Simulation summary

compound, system, method, remark, result
non-crystalline In-Ga oxide of metal composition In:Ga = 1:1, "In atom (bonded to 7 O; 2.66 Å from the defect) at interstitial H (charge +1; as a hydroxyl; nearest metals Ga at 2.4 Å, Ga at 2.5 Å, In at 2.6 Å, In at 2.6 Å and In at 2.7 Å)", DFT (r2SCAN), "not checked against measurements; a learned potential made the glass; without the cell's charged background, about 0.2 eV higher per unit of positive charge; with the core hole its sign may differ", initial-state In 1s binding-energy shift (relative to its element's mean in the defect-free film) -0.14 eV; initial-state In 1s binding-energy shift (relative to the same atom without the defect) 0.07 eV
parallel bilayer of Sb2Te3 in AbCaB CaBcA stacking, "sites lettered from the bottom, anions in capitals", rev-vdW-DF2, not checked against measurements, valence band maximum relative to the vacuum above -4.910 eV; conduction band minimum relative to the vacuum above -4.504 eV